Simulation summary

| Crystal | Case | Method | Shortest adsorbate-to-substrate O–Ru bond distance [Å] | Longest C-H bond length in the adsorbate [Å] | r(C–C) within the adsorbate [Å] | Length of the C–O bond in the adsorbed state [Å] | Length of the O–H bond in the adsorbed state [Å] |
|---|---|---|---|---|---|---|---|
| CH3CH2OH adsorbed at Ru(0001) with 1.9 nm⁻² of pre-adsorbed chd | 1.59 nm² cell, chd: 1,3-cyclohexadiene | rev-vdW-DF2 | 2.34 | 1.11 | 1.51 | 1.46 | 0.99 |